DFT results

With AM05, we obtain for Ir4Ru [I4/m] a DOS near E_F (about ±0.4 eV) of 0.897 states/eV per atom.

Calculations on ZrRu3O8 [Immm] with vdW-DF yield a DOS near E_F (about ±0.4 eV) of 0.646 states/eV per atom.

With DFT (PBEsol), we obtain for Ba4Pb3O10 [I4/mmm] a DOS near E_F (about ±0.4 eV) of 0.482 states/eV per atom, a Hill shear modulus of 56.99 GPa, a Hill-averaged Young's modulus of 145.1 GPa, an elastic constant C11 of 201.9 GPa, an elastic constant C12 of 50.01 GPa and an elastic constant C13 of 62.32 GPa.

With rVV10, we obtain for GeGa4STe6 [P-3m1] a DOS near E_F (about ±0.4 eV) of 0.489 states/eV per atom.

With HSEsol, we obtain for PdMg [R-3m] a DOS near E_F (about ±0.4 eV) of 0.322 states/eV per atom.

Calculations on TaMo2 [P4/mmm] with optB88-vdW yield a DOS near E_F (about ±0.4 eV) of 0.558 states/eV per atom.

With DFT (LDA), we obtain for MgWSe4 [P2/c] a DOS near E_F (about ±0.4 eV) of 0.327 states/eV per atom.

Calculations on La3Au2Zn [P4/mmm] with vdW-DF-C09 yield a DOS near E_F (about ±0.4 eV) of 0.938 states/eV per atom.

With hybrid DFT (HSE06), we obtain for Pd3Cu [P4/mmm] a DOS near E_F (about ±0.4 eV) of 0.775 states/eV per atom and a maximum phonon frequency at Γ (simulation cell) of 225.2 1/cm.

Calculations on SrFe2PAs [I4mm] with HISS+SOC yield a DOS near E_F (about ±0.4 eV) of 0.200 states/eV per atom.

With DFT (r2SCAN), we obtain for Cu2InO4 [I41/a] a DOS near E_F (about ±0.4 eV) of 0.267 states/eV per atom, a spin polarisation near the Fermi level of 84.87 % and a largest local magnetic moment (spin contribution) of 0.332 μ_B.

Calculations on VAg4 [Fmmm] with AM05 (remark: doubtful: a missing or small moment may come from starting with too little spin, or none) yield a DOS near E_F (about ±0.4 eV) of 0.755 states/eV per atom.

With DFT (LDA), we obtain for HfZrSn2Se4Te4 [C2/m] a DOS near E_F (about ±0.4 eV) of 0.218 states/eV per atom.

Calculations on Sr6Ag3Al2Sn [C2] with DFT (r2SCAN) yield a DOS near E_F (about ±0.4 eV) of 0.727 states/eV per atom, a maximum phonon frequency at Γ (simulation cell) of 223.4 1/cm and a mixing energy relative to Sr2AgAl and Sr2AgSn in the Amm2 structure of -0.962 meV atom⁻¹.

With mTASK, we obtain for CuPt4 [Fmmm] a DOS near E_F (about ±0.4 eV) of 1.183 states/eV per atom.

Calculations on WF5 [C2/c] with r2SCAN+rVV10 yield a DOS near E_F (about ±0.4 eV) of 0.547 states/eV per atom and a maximum phonon frequency at Γ (simulation cell) of 729.5 1/cm.

With BEEF-vdW, we obtain for CaLaFe2C2 [Imma] a DOS near E_F (about ±0.4 eV) of 0.923 states/eV per atom and a mixing energy relative to CaFeC and LaFeC in the P4/nmm structure of 14.71 meV atom⁻¹.

With optB86b-vdW, we obtain for NbMoRuNi [P-1] a DOS near E_F (about ±0.4 eV) of 0.817 states/eV per atom.

With MS-B86bl, we obtain for Pd3AlGa2O6 [C2/m] a DOS near E_F (about ±0.4 eV) of 0.139 states/eV per atom.

Calculations on Cr8Al3B [P422] (with the lattice vectors of W8Al3B) with hybrid DFT (HSE06) yield a DOS near E_F (about ±0.4 eV) of 0.438 states/eV per atom.

With hybrid DFT (HSE06), we obtain for Sc6AlGaSi4 [C2/m] a DOS near E_F (about ±0.4 eV) of 0.404 states/eV per atom.

With hybrid DFT (HSE06), we obtain for Ni6In5Sn [R32] (strained +0.75% in shear between [0001] and [1-100]) a DOS near E_F (about ±0.4 eV) of 0.349 states/eV per atom, a strain energy E_s of 0.144 meV atom⁻¹ and a shear stress σ_s of 0.373 GPa.

Calculations on B19 NbPt with hybrid DFT (HSE06) yield a DOS near E_F (about ±0.4 eV) of 0.657 states/eV per atom.

With PBEsol+SOC, we obtain for ZrCuAl [Imma] (remark: doubtful: a missing or small moment may come from starting with too little spin, or none) a DOS near E_F (about ±0.4 eV) of 0.965 states/eV per atom and a largest local magnetic moment (spin contribution) of 0.000 μ_B.